Crystal & Space group & System & Method & Result \\
\hline
Sr2InBi5 & I4/mmm & - & vdW-DF2 & density of states within about 0.2 eV of the Fermi level 0.641 states/eV per atom \\
LuCu2O4 & I4_1/a & +2% [001] uniaxial strain & DFT-r2SCAN & lattice constant a 5.542 Å; lattice constant c 9.700 Å; density 8.161 g/cm³; mean distance to the nearest neighbour 1.937 Å; shortest distance from O to its first shell of neighbours 1.875 Å; longest distance from O to its first shell of neighbours 1.915 Å \\
B5PAs3Sb & R3m & biaxially strained by -1% in the (0001) plane & DFT-r2SCAN & hole mass (harmonic mean over directions) 0.284 m_e; energy relative to the unstrained cell 3.322 meV/atom; mean in-plane stress, positive in tension -3.737 GPa \\
Ta5Sn2C3 & R-3m & - & DFT-r2SCAN & volume 14.7 Å³ per atom \\